Calculated properties

dolomite-type B2BaO6Ti in R-3 was studied in r²SCAN (remark: without LO-TO splitting), where its ω_max(Γ) equals 1233 cm-1.

Na2O4SiSr in I-42m was studied in GGA-PBEsol (remark: without LO-TO splitting), where its ω_max(Γ) equals 847 cm-1.

Within GGA-PBEsol, ScLiS2 in P3m1 (remark: without LO-TO splitting) is found to have an ω_max(Γ) of 411 cm-1.

calcium thioaluminate in I422 was studied in PBEsol+SOC (remark: without LO-TO splitting), where its ω_max(Γ) equals 507 cm-1.

Within GGA-PBEsol, Al2NP in P3m1 (+1.6% biaxial strain in the (11-20) plane) (remark: without LO-TO splitting) is found to have an ω_max(Γ) of 621 cm-1.

Within rVV10, CN6O in Pnma (at 8 GPa) (remark: without LO-TO splitting) is found to have an ω_max(Γ) of 2216 cm-1.

Within r²SCAN, ordered Sc0.5In0.5N in Pmmn (at 4 GPa) (remark: without LO-TO splitting) is found to have an ω_max(Γ) of 597 cm-1.

Within GGA-PBEsol, CdCu2Ru2Zn3 in Fmmm (-1% biaxial strain in the (001) plane) (remark: without LO-TO splitting) is found to have an ω_max(Γ) of 294 cm-1.